Calculated properties

GFN1-xTB (tight binding) gives GeSi2N4 (#6) ((001) plane strained biaxially by +1.5%) a volume of 12 Å³/atom.

DFT-PBE gives CdHg2Zn2S5 (#44) a hole mass (harmonic mean over directions) of 0.220 m_e.

In the lab, Ge (Fd-3m) shows a shear modulus of 54.5 GPa (isotropic aggregate from single-crystal data) and a Young's modulus of 131.6 GPa (isotropic aggregate from single-crystal elastic data). DFT-PBEsol predicts that hexagonal-diamond Ge has a shear modulus (Hill average) of 47.15 GPa, a Young's modulus (Hill average) of 114.1 GPa, an elastic constant C11 of 135.4 GPa, an elastic constant C12 of 36.50 GPa, an elastic constant C13 of 23.56 GPa and an elastic constant C33 of 153.0 GPa.

WC gives Li4TiO4 (#63) a theoretical band gap of 4.7 eV.

DFT-PBE gives LiNi (#221) a density of 4.856 g/cm³, a mean distance to the nearest neighbour of 2.443 Å, a lattice constant a of 2.821 Å and a mean distance from the Ni site to its 8 nearest neighbours of 2.443 Å.

r²SCAN+D3(BJ)-ATM predicts that CdAl2Bi2 (#65) has a theoretical band gap of 0.0 eV.

DFT-PBE gives NbMoN2 (#156) (at p = 2 GPa) a theoretical band gap of 0.0 eV.

Experiment gives MgZn2 (η', distorted Ni2In (B8_2) type, P21/m) a density of 4.34 g/cm³ (density from lattice constants, precipitate in Al-Zn-Mg alloy, electron diffraction). DFT-PBE gives MgZn2 (#12) a density of 5.076 g/cm³, a mean distance to the nearest neighbour of 2.767 Å, a lattice constant a of 10.69 Å, a lattice constant b of 2.997 Å, a lattice constant c of 6.575 Å and a β of the conventional cell of 105.5 °.